DFT results

crystal  system  theory  remark  result
HCOO* → CO2* + H* on Rh(111) precovered with 11.9 F/nm²  lateral cell area: 1.01 nm²  harmonic transition-state theory on RPBE//rev-vdW-DF2  the barrier may be too high, as the path starts above the reactants' lowest state; the saddle is mainly another motion than the bond's breaking  base-10 logarithm of the forward reaction rate constant in s⁻¹ at 200 °C 5.8; base-10 logarithm of the forward reaction rate constant in s⁻¹ at 300 °C 7.2; base-10 logarithm of the forward reaction rate constant in s⁻¹ at 400 °C 8.1; log10 of the reverse reaction rate per site in s⁻¹ at unit coverages and 300 °C -3.1
the reaction CH3CH2OH* → CH3CH2O* + H* on Ru(0001) precovered with 1.9 (EtCp) per nm²  1.59 nm² cell  harmonic transition-state theory on optB88-vdW//rev-vdW-DF2  the same calculation in rev-vdW-DF2 missed its lab check on clean surfaces' barriers  base-10 logarithm of the forward reaction rate constant in s⁻¹ at 200 °C 8.6; base-10 logarithm of the forward reaction rate constant in s⁻¹ at 300 °C 9.4; base-10 logarithm of the forward reaction rate constant in s⁻¹ at 400 °C 10.0; log10 of the reverse reaction rate per site in s⁻¹ at unit coverages and 300 °C 2.1
the reaction Al(N(CH3)2)(Cp)* → Al(Cp)* + N(CH3)2* on Al/Ir-terminated IrAl(110)  -  harmonic transition-state theory on RPBE//rev-vdW-DF2  the barrier may be far too high, as the path may not begin at the reactant's lowest pose  base-10 logarithm of the forward reaction rate constant in s⁻¹ at 200 °C 3.0; base-10 logarithm of the forward reaction rate constant in s⁻¹ at 300 °C 4.9; base-10 logarithm of the forward reaction rate constant in s⁻¹ at 400 °C 6.2; log10 of the reverse reaction rate per site in s⁻¹ at unit coverages and 300 °C 5.8
scission of a ring bond in cyclo[C(C)CCHCHCHCH]*, yielding CCHCHCHCHCC*, on Mo(110)  -  harmonic transition-state theory on RPBE//rev-vdW-DF2  -  base-10 logarithm of the forward reaction rate constant in s⁻¹ at 200 °C 3.9; base-10 logarithm of the forward reaction rate constant in s⁻¹ at 300 °C 5.5; base-10 logarithm of the forward reaction rate constant in s⁻¹ at 400 °C 6.7; log₁₀ of the backward rate constant kb (s⁻¹) at 300 °C -1.5
decomposition of surface-bound Ir(CH2CHCH2)2 to surface-bound Ir(CH2CHCH2)(CH2CHCH) and hydrogen adatom on Ir(211)  -  harmonic transition-state theory on RPBE//rev-vdW-DF2  -  base-10 logarithm of the forward reaction rate constant in s⁻¹ at 200 °C 8.9; base-10 logarithm of the forward reaction rate constant in s⁻¹ at 300 °C 9.7; base-10 logarithm of the forward reaction rate constant in s⁻¹ at 400 °C 10.2; log10 of the reverse reaction rate per site in s⁻¹ at unit coverages and 300 °C 6.3
dissociation of adsorbed SiH3SiH2 into adsorbed SiH3 and SiH2 on the Si-terminated (112) surface of tetragonal MoSi2  -  harmonic transition-state theory on r2SCAN+rVV10//rev-vdW-DF2  the same calculation in rev-vdW-DF2 missed its lab check on barriers  base-10 logarithm of the forward reaction rate constant in s⁻¹ at 200 °C 6.2; base-10 logarithm of the forward reaction rate constant in s⁻¹ at 300 °C 7.3; base-10 logarithm of the forward reaction rate constant in s⁻¹ at 400 °C 8.1; log10 of the reverse reaction rate per site in s⁻¹ at unit coverages and 300 °C 2.3
elementary step SiCl4* + * → SiCl3* + Cl* on tetragonal WSi2(112) with Si termination  -  harmonic transition-state theory on optB88-vdW//rev-vdW-DF2  the same calculation in rev-vdW-DF2 missed its lab check on barriers; the saddle is mainly another motion than the bond's breaking  base-10 logarithm of the forward reaction rate constant in s⁻¹ at 200 °C 7.7; base-10 logarithm of the forward reaction rate constant in s⁻¹ at 300 °C 8.5; base-10 logarithm of the forward reaction rate constant in s⁻¹ at 400 °C 9.1; log10 of the reverse reaction rate per site in s⁻¹ at unit coverages and 300 °C -4.9; reactive sticking coefficient at 300 °C (log10) -3.0
the reaction Al(CH3CH(CH2)CH3)Cl* → Al(CH3CH(CH2)CH3)* + Cl* on Al-terminated Al3Ti(110)  -  harmonic transition-state theory on RPBE//rev-vdW-DF2  -  base-10 logarithm of the forward reaction rate constant in s⁻¹ at 200 °C 10.0; base-10 logarithm of the forward reaction rate constant in s⁻¹ at 300 °C 10.5; base-10 logarithm of the forward reaction rate constant in s⁻¹ at 400 °C 10.8; log10 of the reverse reaction rate per site in s⁻¹ at unit coverages and 300 °C 12.0